{"formula": "Mo2Re2S3Se2Te3", "sg": "No. 8", "xc": "HSEsol", "calculated band gap [eV]": 0.0}
{"formula": "Co4GeSi3", "sg": "R3", "case": "Sn substituting for Ge, 1 in 4", "xc": "PBE", "lattice constant a [Å]": 6.352, "lattice constant c [Å]": 7.892, "mean distance from the doped site to its 13 nearest neighbours [Å]": 2.662, "change in volume per atom [%]": 2.081}
{"formula": "RuNiSi4", "sg": "P4/mmm", "xc": "r2SCAN", "density of states within about 0.4 eV of the Fermi level [states/eV per atom]": 0.334}
{"formula": "HfZrO4 (hafnium zirconium oxide)", "sg": "No. 11", "case": "(010) slab, slab thickness = 5.4 Å", "xc": "PBE", "ionization energy [eV]": 5.5}